| Crystal | Symmetry | System | Functional | Remark | Result |
|---|---|---|---|---|---|
| monoclinic HfO2 | P21/c | iridium interstitial, net spin moment: 0 μB for charge +3, 1 μB for charge +2 | DFT-r2SCAN | a lower electronic state was found; such values missed their lab check | PL FWHM (0 K, electron capture, initial charge +3) 0.64 eV |
| wurtzite GaN | P63mc | gallium monovacancy, net spin moment: 3 μB for charge 0, 2 μB for charge -1 | DFT-r2SCAN | the spin is unsure; such values missed their lab check | full width at half maximum of the emission band at 0 K for hole capture at charge -1 0.33 eV |
| α-quartz SiO2 | P3221 | substitutional tellurium impurity at the oxygen site, net spin moment: 1 μB for charge +3, 2 μB for charge +2 | HISS | it has rearranged away from the named sites; an unsure charge correction; such values missed their lab check | PL FWHM (0 K, electron capture, initial charge +3) 0.67 eV |
| 4H-SiC | P63mc | nitrogen interstitial, net spin moment: 1 μB for charge +2, 0 μB for charge +1 | DFT-r2SCAN | one charge would lose its carrier to a band; such values missed their lab check | PL FWHM (0 K, electron capture, initial charge +2) 0.45 eV |
| Si-I | - | tin–hydrogen complex (Sn_Si–H_i), total magnetic moment 0 μB for q = +1 and 1 μB for q = 0, metastable configuration at q = +1 | HISS | one charge is never the lowest (negative U); such values missed their lab check | PL FWHM (0 K, electron capture, initial charge +1) 0.13 eV |
| alpha-Al2O3 | R-3c | interstitial Rh, net spin 1 μB at charge +2 and 2 μB at charge +1 | DD-r²SCAN | such values missed their lab check | PL FWHM (0 K, electron capture, initial charge +2) 0.91 eV; full width at half maximum of the emission band at 0 K for hole capture at charge +1 0.77 eV |
| β-Si3N4 | P63/m | Rh on Si's site, net spin 1 μB at charge -4 and 0 μB at charge -5 | DFT-r2SCAN | an unsure charge correction; such values missed their lab check | full width at half maximum of the emission band at 0 K for hole capture at charge -5 0.52 eV |
| InGaZnO4 | P2/m | Pt on Ga's site, with its cations ordered, net spin 1 μB at charge +2 and 0 μB at charge +1 | HISS | such values missed their lab check | PL FWHM (0 K, electron capture, initial charge +2) 0.50 eV |